Computed values

According to PBEsol, rock-salt VC has a G-modulus of 229 GPa and an elastic modulus (E) of 558 GPa. Experiment gives VC (Fm-3m) a shear modulus of 159 GPa and a Young's modulus of 422 GPa.

At the r2SCAN level, YUO₄ (yttrium uranium oxide) in I4₁/amd shows a G-modulus of 68 GPa and an elastic modulus (E) of 184 GPa.